RbPt₂RhSe₆ in #162 was studied in r2SCAN+rVV10, where its elastic shear modulus equals 16 GPa and its modulus of elasticity equals 42 GPa. Within r²SCAN, La₂Rh in #166 is found to have an elastic shear modulus of 13 GPa and a modulus of elasticity of 34 GPa. Within r²SCAN, MgHf(BO₃)₂ in #148 is found to have an elastic shear modulus of 87 GPa and a modulus of elasticity of 218 GPa. Within r²SCAN, BaPt₅₀ in #87 is found to have an elastic shear modulus of 48 GPa and a modulus of elasticity of 135 GPa.